rhombohedral NaAsF6 (R-3, No. 148), compare: elements
functional: RPBE
RPBE equilibrium volume: 17.51 Å³ per atom
energy of formation E_f at the RPBE level: -2.291 eV atom⁻¹

Li4K2S3 (I4/mmm, No. 139)
functional: r²SCAN+rVV10
calculated direct band gap: 3.99 eV

AlInP2 (P-4m2, No. 115)
functional: r²SCANh
calculated energy gap: 2.4 eV
experiment: Al0.5In0.5P (alloy, F-43m): smallest direct gap 2.61 eV (film, 6e+17 carriers per cm³, p-type cladding layer in laser structure, photoreflectance)

tetragonal Na3SbS4 (P-421c)
functional: DFT (PBE)
calculated direct band gap: 1.91 eV

BaLi2SiSe4 (I-42m, No. 121)
functional: HSEsol
formation energy per atom: -1.4 eV atom⁻¹

GaAu3Mg2 (P-3m1, No. 164)
functional: DFT (PBE)
magnetic moment per atom: 0.0 μB per atom

scheelite-type ReNaO4, gap: G0W0, wavelength: 589, thickness: 500
functional: r2SCAN meta-GGA
calculated Kane energy parameter of the lowest vertical band-to-band transition: 0.00 eV

Rb2Te (Pbcm, No. 57)
functional: HSE06 hybrid DFT
calculated energy gap: 2.4 eV
experiment: Rb2Te (phase not stated): band gap 3.3 eV